{"compound": "β-Si3N4(0001) with 6.0 OH and 6.0 NH per nm², carrying the product of Mo(CO)6 → Mo(CO)5* + CO", "system": "H2 adsorbed, 1.50 nm² cell, gas at 10 Pa", "method": "transition-state theory on optB88-vdW//r²SCAN+rVV10", "remark": "not checked against measurements; the slab has a lower form", "log10 θeq of the intact molecule at 250 °C, neglecting reactions": -7.7}
{"compound": "amorphous SiO2 film surface with an areal OH density of 4.1/nm²", "system": "H2 adsorbed on a full inhibitor layer of 1,2,4-triazole (bound by triazole + OH* → C2H2N3* + H2O; 3.4 per nm²), 1.45 nm² cell, gas at 10 Pa", "method": "transition-state theory on ωB97M-V//r²SCAN+rVV10", "remark": "r2SCAN+rVV10 missed its lab check on layers' densities and losses; one patch of a glass that a learned potential made; the slab has a lower form", "log10 θeq of the intact molecule at 250 °C, neglecting reactions": -8.0}